DFT results

Compound; System; Method; Remark; Segregation energy from an interstitial site in bulk NiSi (negative if bound) (most stable site) [eV]
B_i at the (110) twin boundary in MnP-type NiSi; one solute per 0.68 nm² of boundary area; r2SCAN meta-GGA; not checked against measurements; -0.45